Calculated properties

Ru2Al3 (I4/mmm), Nb on Al's site, the lowest of the inequivalent sites by r2SCAN (remark: not checked against measurements) → solution energy (against bulk Nb and bulk Al) 0.10 eV
TiB2 (P6/mmm), Pt on B's site, rich limits set by the pure elements or spontaneous vacancies, ignoring other compounds by r2SCAN (remark: not checked against measurements; may not be converged with the cell's size) → solution energy (Ti-rich, Pt from bulk Pt) 3.80 eV, solution energy (B-rich, Pt from bulk Pt) 5.49 eV
borosilicate glass with a 4:15 molar ratio of boron to silicon (model composition Si30B8O72), one CO2 molecule, most stable location in one simulation box, center-to-nearest-atom distance in undisturbed glass: 2.96 Å, shortest contact: O···B 2.79 Å by PBE0-D3(BJ) on r2SCAN+rVV10 geometries (remark: not checked against measurements; the glass is a bond-switching model) → solution energy (from the free gas, negative if bound) -0.46 eV
one excess Au atom in hydrogenated a-SiCN at 39 at.% H, net charge +1, Fermi energy at midgap, cell average over ground-state sites by r2SCAN (remark: not checked against measurements; the glass is a bond-switching model) → solution energy (against bulk Au) 2.23 eV, solution energy (against a free Au atom) -1.19 eV
orthorhombic RhSi (rhodium silicide) (Pnma), gold on the silicon site by optB86b-vdW on r2SCAN geometries (remark: not checked against measurements) → solution energy (against bulk Au and bulk Si) 3.15 eV
extra Ir atom in H-free amorphous silicon oxycarbide with 9% C, net charge -1, Fermi energy at midgap, cell average over ground-state sites by PBEsol on r2SCAN geometries (remark: not checked against measurements; the glass is a bond-switching model; the glass settled further in some cells; this method may prefer other sites) → solution energy (against bulk Ir) 3.98 eV, solution energy (against a free Ir atom) -4.39 eV
an extra Mo atom in amorphous TeO2, charge +5, Fermi level at mid-gap, mean over cells' lowest sites by r2SCAN (remark: not checked against measurements; a learned potential made the glass) → solution energy (against bulk Mo) -0.76 eV, solution energy (against a free Mo atom) -6.37 eV
Sb atom dissolved interstitially in amorphous Zr41Si11N48, initially placed in the largest voids and relaxed, averaged over sites by RPBE on r2SCAN geometries (remark: not checked against measurements; a learned potential made the glass) → solution energy (against bulk Sb) 1.00 eV
amorphous carbon-doped silicon oxide (SiCOH) with a methyl/Si molar ratio of unity (represented by Si22C22O33H66), one Cl2 molecule, most stable location in one simulation box, center-to-nearest-atom distance in undisturbed glass: 1.91 Å, shortest contact: Cl···H 2.68 Å by rev-vdW-DF2 on r2SCAN+rVV10 geometries (remark: not checked against measurements; the glass is a bond-switching model; for the intact gas, which may also react with the glass) → solution energy (from the free gas, negative if bound) -0.39 eV
hexagonal MoC (molybdenum monocarbide) (P-6m2), titanium on the molybdenum site, element-rich limits at μ_i = μ_i(pure element) or where a vacancy formation energy reaches zero, other compounds neglected by optB86b-vdW on r2SCAN geometries (remark: not checked against measurements) → solution energy (Mo-rich, Ti from bulk Ti) 0.01 eV, solution energy (C-rich, Ti from bulk Ti) -0.44 eV
RuAl (Pm-3m), Rh on Ru's site, rich limits set by the pure elements or spontaneous vacancies, ignoring other compounds by optB86b-vdW on r2SCAN geometries (remark: not checked against measurements) → solution energy (Ru-rich, Rh from bulk Rh) -1.02 eV, solution energy (Al-rich, Rh from bulk Rh) -2.28 eV
La atom dissolved interstitially in amorphous TiN, initially placed in the largest voids and relaxed, averaged over sites by r2SCAN (remark: not checked against measurements; a learned potential made the glass; an estimate, as the glass settled further at some sites) → solution energy (against bulk La) 0.73 eV